First-principles data

Calculations on Lu at the In position in rock-salt InTe (1-in-16 replacement) with HSE06 yield a density of states within about 0.4 eV of the Fermi level of 0.389 states/eV per atom.

With mBEEF, we obtain for a neutral Pd-site vacancy (4-fold site) in Ca₂RhPd₃Ge₄ in P-4m2, No. 115 (40-atom supercell) a density of states within about 0.4 eV of the Fermi level of 0.432 states/eV per atom.

Calculations on a neutral Br-site vacancy in Rb₄PbBr₆ in R-3c, No. 167 (44-atom supercell) with r2SCAN yield a largest shift of a host atom of 0.362 Å.

With LDA, we obtain for SrNiGe₂ (0 0 1) in Cmcm, No. 63 (6.3 Å slab) a density of states within about 0.2 eV of the Fermi level of 0.705 states/eV per atom.